Simulation summary

At the PBE level, a sheet of Ge₂IBr₃ (remark: doubtful: it includes the strain energy of another functional's geometry) shows an alloy formation energy referenced to the corresponding GeI₂ and GeBr₂ sheets of 2.721 meV atom⁻¹.